Simulation summary

- rhombohedral LAO (R-3c), hafnium replacing aluminum: HSE06 (remark: this charge state isn't settled) r_min(Hf–O), charge state q = +1 2.02 Å, off-center distance of the Hf dopant, charge state +1 0.00 Å